crystal	case	theory	remark	initial-state As 3d binding-energy shift from the perfect crystal (mean over 3 atoms 2.7 Å from the defect's centre) [eV]	initial-state As 3d binding-energy shift from the perfect crystal (mean over 2 atoms 4.3 Å from the defect's centre) [eV]
cubic GaAs	(B_Ga–V_As) defect complex, q = +3	r²SCAN	such values missed their lab check; one k-point can split like atoms by about 0.3 eV	0.93	0.76